{"formula": "amorphous Ga-Zn oxide (Ga:Zn = 1:1)", "case": "Ga atom (neighbours O at 1.78, 1.83, 1.84 and 1.87 Å; nearest metal Ga at 3.00 Å; 4.94 Å from the defect) at an O vacancy holding one H (charge 0; as H on metal; the missing O was bonded to 2 Ga and 2 Zn; nearest metals Zn at 1.9 Å, Ga at 2.1 Å, Ga at 2.1 Å, Zn at 2.3 Å and Zn at 3.2 Å)", "xc": "HSE06 on r2SCAN geometries", "remark": "a learned potential made the glass; this form is never the stable one in HSE06", "net s spin on the atom (in its PAW sphere) [electrons]": -0.002, "net p spin on the atom (in its PAW sphere) [electrons]": -0.003, "net d spin on the atom (in its PAW sphere) [electrons]": 0.000}
{"formula": "amorphous InGaZnO4", "case": "In atom (neighbours O at 2.16, 2.17, 2.18, 2.19, 2.21 and 2.21 Å; nearest metal Ga at 2.96 Å; 3.85 Å from the defect) at interstitial H (charge 0; as H on metal; nearest metals Zn at 1.8 Å, Zn at 2.3 Å, In at 3.2 Å, Ga at 3.2 Å and In at 3.3 Å)", "xc": "r2SCAN", "remark": "a learned potential made the glass; the structure isn't a minimum in HSE06; this form is never the stable one in HSE06", "net s spin on the atom (in its PAW sphere) [electrons]": -0.001, "net p spin on the atom (in its PAW sphere) [electrons]": -0.001, "net d spin on the atom (in its PAW sphere) [electrons]": 0.000}
{"formula": "amorphous ternary oxide containing indium and zinc in a mole ratio of 1 to 2", "case": "O atom (neighbours Zn at 1.90 Å (which has 4 O), In at 2.06 Å (5 O), In at 2.10 Å (5 O); H at 2.24 Å; 2.24 Å from the defect) at interstitial H (charge 0; as H on metal; nearest metals Zn at 2.2 Å, In at 2.5 Å, In at 2.6 Å, In at 2.9 Å and Zn at 3.0 Å)", "xc": "r2SCAN", "remark": "a learned potential made the glass; the structure isn't a minimum in HSE06; this form is never the stable one in HSE06", "net s spin on the atom (in its PAW sphere) [electrons]": 0.007, "net p spin on the atom (in its PAW sphere) [electrons]": 0.072}
{"formula": "amorphous oxide with a metal composition of In:Ga:Zn = 1:2:1", "case": "In atom (neighbours O at 2.09, 2.09, 2.11, 2.19 and 2.24 Å; nearest metal Zn at 3.09 Å; 2.74 Å from the defect) at interstitial H (charge 0; as unbonded H; nearest metals Zn at 2.3 Å, Ga at 2.5 Å, Zn at 2.7 Å, Ga at 2.7 Å and In at 2.7 Å)", "xc": "LAK on r2SCAN geometries", "remark": "a learned potential made the glass; this form is never the stable one in HSE06", "net s spin on the atom (in its PAW sphere) [electrons]": -0.003, "net p spin on the atom (in its PAW sphere) [electrons]": -0.003, "net d spin on the atom (in its PAW sphere) [electrons]": 0.000}
{"formula": "amorphous Ga-Zn oxide (Ga:Zn = 1:5)", "case": "Zn atom (neighbours O at 1.95, 1.97 and 2.06 Å; nearest metal Zn at 2.70 Å; 1.8 Å from the defect) at an O vacancy (charge +1; the missing O was bonded to 1 Ga and 2 Zn; nearest metals Zn at 1.5 Å, Zn at 1.8 Å, Ga at 2.9 Å, Zn at 3.0 Å and Zn at 3.5 Å)", "xc": "r2SCAN", "remark": "a learned potential made the glass; it may ionize in a larger cell; this form is never the stable one in HSE06", "net s spin on the atom (in its PAW sphere) [electrons]": 0.035, "net p spin on the atom (in its PAW sphere) [electrons]": 0.025, "net d spin on the atom (in its PAW sphere) [electrons]": 0.029}
{"formula": "amorphous Ga-Zn oxide (Ga:Zn = 2:1)", "case": "O atom (neighbours Ga at 1.82 Å (which has 4 O), Ga at 1.84 Å (3 O), Zn at 2.03 Å (4 O); 3.14 Å from the defect) at an O vacancy holding one H (charge 0; as H on metal; the missing O was bonded to 3 Ga; nearest metals Ga at 1.6 Å, Ga at 1.9 Å, Ga at 2.1 Å, Ga at 3.6 Å and Ga at 3.6 Å)", "xc": "LAK on r2SCAN geometries", "remark": "a learned potential made the glass; this form is never the stable one in HSE06", "net s spin on the atom (in its PAW sphere) [electrons]": 0.003, "net p spin on the atom (in its PAW sphere) [electrons]": 0.049}
{"formula": "amorphous ternary oxide containing gallium and zinc in a mole ratio of 5 to 1", "case": "Zn atom (neighbours O at 1.97, 1.98, 1.99, 2.20 and 2.33 Å; nearest metal Ga at 2.90 Å; 4.15 Å from the defect) at an O vacancy holding one H (charge 0; as H on metal; the missing O was bonded to 2 Ga and 1 Zn; nearest metals Ga at 1.7 Å, Ga at 1.8 Å, Zn at 2.4 Å, Ga at 2.9 Å and Ga at 3.1 Å)", "xc": "LAK on r2SCAN geometries", "remark": "a learned potential made the glass; this form is never the stable one in HSE06", "net s spin on the atom (in its PAW sphere) [electrons]": 0.002, "net p spin on the atom (in its PAW sphere) [electrons]": 0.002, "net d spin on the atom (in its PAW sphere) [electrons]": 0.002}
{"formula": "amorphous oxide with a metal composition of In:Ga:Zn = 1:3:6", "case": "O atom (neighbours Ga at 1.81 Å (which has 3 O), Zn at 1.87 Å (4 O), Zn at 1.91 Å (4 O); 2.89 Å from the defect) at an O vacancy (charge +1; the missing O was bonded to 2 Ga and 2 Zn; nearest metals Ga at 1.8 Å, Zn at 2.2 Å, Zn at 2.4 Å, Ga at 3.0 Å and Zn at 3.1 Å)", "xc": "HSE06 on r2SCAN geometries", "remark": "a learned potential made the glass; it may ionize in a larger cell; this form is never the stable one in HSE06", "net s spin on the atom (in its PAW sphere) [electrons]": 0.008, "net p spin on the atom (in its PAW sphere) [electrons]": 0.038}
{"formula": "amorphous Ga2O3", "case": "Ga atom (neighbours O at 1.84, 1.89, 1.95, 1.97 and 2.20 Å; nearest metal Ga at 2.74 Å; 4.44 Å from the defect) at an O vacancy (charge +1; the missing O was bonded to 3 Ga; nearest metals Ga at 1.7 Å, Ga at 1.9 Å, Ga at 2.1 Å, Ga at 3.0 Å and Ga at 3.5 Å)", "xc": "r2SCAN", "remark": "a learned potential made the glass; this form is never the stable one in HSE06", "net s spin on the atom (in its PAW sphere) [electrons]": 0.004, "net p spin on the atom (in its PAW sphere) [electrons]": 0.004, "net d spin on the atom (in its PAW sphere) [electrons]": 0.001}
{"formula": "amorphous In-Ga-Zn oxide (In:Ga:Zn = 1:3:2)", "case": "Ga atom (neighbours O at 1.82, 1.89, 1.89 and 1.91 Å; nearest metal Zn at 2.76 Å; 2.76 Å from the defect) at interstitial H (charge 0; as H on metal; nearest metals Zn at 1.7 Å, Ga at 2.8 Å, Ga at 2.8 Å, Zn at 3.0 Å and Zn at 3.1 Å)", "xc": "LAK on r2SCAN geometries", "remark": "a learned potential made the glass; the structure isn't a minimum in HSE06; this form is never the stable one in HSE06", "net s spin on the atom (in its PAW sphere) [electrons]": -0.001, "net p spin on the atom (in its PAW sphere) [electrons]": -0.002, "net d spin on the atom (in its PAW sphere) [electrons]": -0.001}
{"formula": "amorphous ternary oxide containing indium and zinc in a mole ratio of 1 to 5", "case": "Zn atom (neighbours O at 1.87, 1.92 and 2.00 Å; nearest metal In at 2.81 Å; 2.88 Å from the defect) at an O vacancy holding one H (charge 0; as H on metal; the missing O was bonded to 2 In and 1 Zn; nearest metals In at 2.3 Å, Zn at 2.5 Å, Zn at 2.6 Å, In at 2.7 Å and In at 2.8 Å)", "xc": "LAK on r2SCAN geometries", "remark": "a learned potential made the glass; the structure isn't a minimum in HSE06; this form is never the stable one in HSE06", "net s spin on the atom (in its PAW sphere) [electrons]": 0.032, "net p spin on the atom (in its PAW sphere) [electrons]": 0.055, "net d spin on the atom (in its PAW sphere) [electrons]": 0.015}
{"formula": "amorphous oxide with a metal composition of In:Ga:Zn = 10:1:1", "case": "In atom (neighbours O at 2.04, 2.07, 2.11 and 2.14 Å; nearest metal Ga at 3.26 Å; 2.46 Å from the defect) at an O vacancy (charge +1; the missing O was bonded to 3 In and 1 Ga; nearest metals Ga at 1.9 Å, In at 2.3 Å, In at 2.5 Å, In at 2.8 Å and In at 3.5 Å)", "xc": "HSE06 on r2SCAN geometries", "remark": "a learned potential made the glass; this form is never the stable one in HSE06", "net s spin on the atom (in its PAW sphere) [electrons]": 0.006, "net p spin on the atom (in its PAW sphere) [electrons]": 0.006, "net d spin on the atom (in its PAW sphere) [electrons]": 0.005}